{"formula": "shorted Hf₀.₅Zr₀.₅O₂ FeCAP (Pca21 phase, (001) orientation) with RuAl(110) on both sides", "case": "8 cation planes thick, ordered alloy, CsCl-type RuAl strained to fit the film, abrupt single-domain model, polarization counted from cubic fluorite, with 1/2 O added for each outermost cation at its top interface, polarized away from the top interface, at the interface that the polarization points away from", "xc": "r2SCAN+rVV10", "remark": "not checked against measurements", "areal density of contacts from the film's Zr to the electrode's Ru [per nm²]": 5.0, "shortest length of contacts from the film's Zr to the electrode's Ru [Å]": 2.80, "mean length of contacts from the film's Zr to the electrode's Ru [Å]": 3.31, "areal density of contacts from the film's Hf to the electrode's Ru [per nm²]": 5.0, "shortest length of contacts from the film's Hf to the electrode's Ru [Å]": 2.81, "mean length of contacts from the film's Hf to the electrode's Ru [Å]": 3.36}